[PBEsol (partly with r2SCAN force constants) + T-matrix and Boltzmann transport] 4H-silicon carbide (P63mc, No. 186), Si-site Co, 4H polytype, hexagonal (h) Si site, charge -2, 3 unpaired electrons, no free-carrier scattering, 1e20 defects/cm³ (remark: the same calculation in r2SCAN missed its lab check on dopants that give free carriers; the defect's scattering is probably a little low; leaves out scattering by the defect's spin or reorientation; from a small supercell, whose images affect the defect strongly): mean phonon-defect scattering rate from the force-constant change alone (2 THz) = 0.078 ns⁻¹, mean phonon-defect scattering rate from the force-constant change alone (3 THz) = 0.42 ns⁻¹, mean phonon-defect scattering rate from the force-constant change alone (4 THz) = 1.5 ns⁻¹, mean phonon-defect scattering rate from the force-constant change alone (6 THz) = 17 ns⁻¹, mean phonon-defect scattering rate from the force-constant change alone (8 THz) = 120 ns⁻¹, mean phonon-defect scattering rate from the force-constant change alone (12 THz) = 89 ns⁻¹
[r2SCAN + T-matrix and Boltzmann transport] c-indium(III) oxide, O-site As, charge +1, As relaxed off the site, no free-carrier scattering, 1e20 defects/cm³ (remark: this method missed its lab check on dopants that give free carriers; the defect's scattering is probably a little low): mean phonon-defect scattering rate from the force-constant change alone (0.5 THz) = 0.14 ns⁻¹, mean phonon-defect scattering rate from the force-constant change alone (1 THz) = 2.5 ns⁻¹, mean phonon-defect scattering rate from the force-constant change alone (1.5 THz) = 18 ns⁻¹, mean phonon-defect scattering rate from the force-constant change alone (2 THz) = 77 ns⁻¹, mean phonon-defect scattering rate from the force-constant change alone (3 THz) = 110 ns⁻¹, mean phonon-defect scattering rate from the force-constant change alone (4 THz) = 96 ns⁻¹
[r2SCAN + T-matrix and Boltzmann transport] ZB indium phosphide, In-site Co, charge -1, 3 unpaired electrons, no free-carrier scattering, 1e20 defects/cm³ (remark: this method missed its lab check on dopants that give free carriers; the defect's scattering is probably a little low; leaves out scattering by the defect's spin or reorientation): mean phonon-defect scattering rate from the force-constant change alone (0.5 THz) = 0.0093 ns⁻¹, mean phonon-defect scattering rate from the force-constant change alone (1 THz) = 0.25 ns⁻¹, mean phonon-defect scattering rate from the force-constant change alone (1.5 THz) = 2.9 ns⁻¹, mean phonon-defect scattering rate from the force-constant change alone (2 THz) = 25 ns⁻¹, mean phonon-defect scattering rate from the force-constant change alone (3 THz) = 32 ns⁻¹
[PBEsol (partly with r2SCAN force constants) + T-matrix and Boltzmann transport] β-gallium(III) oxide, Ga-site Zr, octahedral Ga site, charge +1, no free-carrier scattering, 1e20 defects/cm³ (remark: the same calculation in r2SCAN missed its lab check on dopants that give free carriers; the defect's scattering is probably a little low): mean phonon-defect scattering rate from the force-constant change alone (1.5 THz) = 1.2 ns⁻¹, mean phonon-defect scattering rate from the force-constant change alone (2 THz) = 7.3 ns⁻¹, mean phonon-defect scattering rate from the force-constant change alone (3 THz) = 60 ns⁻¹, mean phonon-defect scattering rate from the force-constant change alone (4 THz) = 62 ns⁻¹, mean phonon-defect scattering rate from the force-constant change alone (6 THz) = 38 ns⁻¹